## Hg3Li in P63/mmc, (0001) surface, 7.2 Å film
DFT (r2SCAN) results
remark: doubtful: it includes the strain energy of another functional's geometry
surface energy per unit area: 0.50 J/m^2

## zirconium tin sulfide ZrSn₂S₆ in C2/m, 2D slab, 2 layers thick
DFT (LDA) results
conduction band minimum below the vacuum level: 5.99 eV

## rocksalt sodium iodide(110), slab thickness = 6.8 Å
hybrid DFT (HSE06) results
calculated minimum direct band gap: 3.938 eV
expt.: bulk NaI (Fm-3m): band gap 5.9 eV

## W2MoSi6 in C2/m
DFT-PBE results
shortest nearest-neighbor distance: 2.595 Å

## ordered Ba₀.₅Sr₀.₅TiO₃ in I4mm
DFT-PBEsol results
calculated largest Eg near the Fermi energy: 1.749 eV
calculated highest occupied to lowest unoccupied eigenvalue gap: 1.749 eV
expt.: Ba0.5Sr0.5TiO3 (alloy, Pm-3m): optical gap 3.96 eV (film)

## CdS in P63/mmc, (10-10) surface, 9.9 Å film
HSE06@PBE results
ionization potential (IP): 6.27 eV
expt.: CdS (P63mc): ionisation energy 7.21 eV

## CrAu3 in Pm-3m, (111) surface, 9.3 Å film
DFT-PBEsol results
magnetic moment: 1.10 μB per atom

## ordered Mg₀.₂Zn₀.₈O in R3m, neutral v_Zn defect (site 1 of 4), cell size N_atoms = 30
DFT-PBEsol results
remark: doubtful: the moment doesn't fit the electron count, so bands are partly filled on this k-mesh
cell spin magnetic moment: 1.838 Bohr magnetons
maximum atom-resolved spin moment: 0.305 Bohr magnetons